Formula; Symmetry; Case; Theory; Remark; Result
HfCu4Ga; #216; -; DFT-r2SCAN; -; calculated band-gap energy 0.00 eV
Hf2Zr2Co4ZnCd; #5; -; PET-OMat-S (machine-learned potential); -; enthalpy of formation -0.29 eV per atom
AlBiO4; #65; -; AFQMC; -; cohesive energy Ec 4.700 eV per atom
CaPd2PGe; #107; -; DFT-PBEsol; -; "ρλ perpendicular to the c-axis 16.38 10⁻¹⁶ Ω m²; ρλ along the c-axis 9.733 10⁻¹⁶ Ω m²; polycrystalline Poisson's ratio ν (Hill average) 0.342; longitudinal sound speed in the polycrystalline material 4.915 km/s; transverse elastic wave velocity in the polycrystal 2.411 km/s; Debye characteristic temperature from elastic data 311.7 K"
InAlPSb; #160; under biaxial strain of -2.4% in the (0001) plane; DFT-PBEsol; without LO-TO splitting; highest-frequency Γ mode without LO–TO splitting 366 cm^-1
CaZn4O5; I4/mmm; -; MACE-MPA-0 (machine-learned potential); -; "VRH shear modulus G 61.58 GPa; Hill-averaged Young's modulus 161.1 GPa; elastic modulus C11 209.6 GPa; elastic modulus C12 73.02 GPa; elastic modulus C13 116.9 GPa; elastic modulus C33 250.8 GPa"
Sr3Se2Te; #164; -; DD-RSH-CAM; -; calculated band-gap energy 2.99 eV
HfMnAuRh; F-43m; -; DFT (LDA); -; V/N 15.8 Å³/atom